compound  symmetry  method  harmonic mean of the directional hole effective masses [m0]
cubic Na2AgSbBr6  No. 225  LAK  0.327
monoclinic GeSi3O8  No. 12  LDA  1.242